Computed values

Within r²SCAN, Ti<sub>8</sub>FeCo<sub>3</sub>In<sub>4</sub> (space group P1) (at 8 GPa) is found to have a longest In bond length in the first coordination shell of 3.067 Å and a volumetric change of -5.987 %.
Within r²SCAN, In<sub>2</sub>GaP<sub>2</sub>As (space group Immm) (at 15 GPa) is found to have a longest In bond length in the first coordination shell of 2.698 Å and a volumetric change of -12.41 %.
In<sub>2</sub>Ga<sub>3</sub>As<sub>2</sub>Bi<sub>3</sub> (space group Imm2) (-0.75% biaxial strain in the (001) plane) was studied in r²SCAN, where its longest In bond length in the first coordination shell equals 2.869 Å and its lattice strain Δd/d<sub>0</sub> of the (001) planes equals 0.764 %.
In<sub>2</sub>Ga<sub>2</sub>BAs<sub>5</sub> (space group Cm) (+1% uniaxial strain along [100]) was studied in HSE06, where its longest In bond length in the first coordination shell equals 2.651 Å and its strain averaged over the two transverse directions equals -0.173 %.
Within HSE06+D3, InSb3S2Te4 (space group Pm) (-1% biaxial strain in the (001) plane) is found to have a longest In bond length in the first coordination shell of 3.491 Å and a lattice strain Δd/d<sub>0</sub> of the (001) planes of 1.323 %.
In<sub>2</sub>GaAs<sub>3</sub> (space group C2/m) (at 1 GPa) was studied in PBEsol, where its longest In bond length in the first coordination shell equals 3.252 Å and its volumetric change equals -1.640 %.
Within r²SCAN, LaPdInGa<sub>2</sub> (space group Imm2) (+3% biaxial strain in the (100) plane) is found to have a longest In bond length in the first coordination shell of 2.803 Å and a lattice strain Δd/d<sub>0</sub> of the (100) planes of -2.547 %.